DFT results

We ran HISS+SOC on monoclinic IrAsTe(010) surface (space group P21/c) (d_slab = 12.3 Å) (remark: doubtful: it includes the strain energy of another functional's geometry) and found that its surface energy is 1.4 J/m². When monoclinic Ga3Pd2Mg2(001) surface (space group C2/m) (d_slab = 12.4 Å) is calculated with r²SCAN+SOC, the surface energy is 1.3 J/m². When orthorhombic Mo4WNb(100) surface (space group Cmm2) (d_slab = 4.7 Å) is calculated with rev-vdW-DF2 (remark: doubtful: it includes the strain energy of another functional's geometry), the surface energy is 3.6 J/m². We ran r²SCAN on rhombohedral Pd3S2(10-11) surface (space group R32) (d_slab = 13.1 Å) and found that its surface energy is 0.6 J/m².